Cs3 Cu2 P2 Rb1 (space group Pm), biaxially strained by -3.6% in the (100) plane; DFT-r2SCAN (remark: doubtful); static dielectric constant ε_0: 12.0